DFT results

r2SCAN meta-GGA run on UBC (space group Pnma) finished: net magnetic moment μ = 0.00 Bohr magnetons per atom
r2SCAN meta-GGA run on La3CoN5 (space group I4/mcm) finished: net magnetic moment μ = 0.11 Bohr magnetons per atom
r2SCAN+rVV10 run on Cs₂KBiBr₆ (space group I4/m) finished: net magnetic moment μ = 0.00 Bohr magnetons per atom
r2SCAN+rVV10 run on K2Ag2TiS4 (space group C222) finished: net magnetic moment μ = 0.00 Bohr magnetons per atom
r2SCAN+U run on lithium manganese arsenate (LiMnAsO₄) (space group Pnma) finished: net magnetic moment μ = 0.00 Bohr magnetons per atom
r2SCAN+rVV10 run on Tl₂Mn₃Se₄ (space group C222) finished: net magnetic moment μ = 0.56 Bohr magnetons per atom
HSE06 hybrid DFT run on K₂TlLu₃O₆ (space group C2/m) finished: net magnetic moment μ = 0.00 Bohr magnetons per atom
r2SCAN meta-GGA run on Nb7C8 (space group Fm-3m) finished: net magnetic moment μ = 0.00 Bohr magnetons per atom
r2SCAN0 run on ordered NaBr₀.₂₅Cl₀.₇₅ (space group Pm3̄m) finished: net magnetic moment μ = 0.00 Bohr magnetons per atom
r2SCAN+U run on Rb₂Ti₃F₁₄ (space group P6̄) finished: net magnetic moment μ = 0.00 Bohr magnetons per atom
r2SCAN meta-GGA run on Mg2InO2(BO3) (space group Cmc21) finished: net magnetic moment μ = 0.00 Bohr magnetons per atom
r2SCAN meta-GGA run on LiSrP (space group Pnma) finished: net magnetic moment μ = 0.00 Bohr magnetons per atom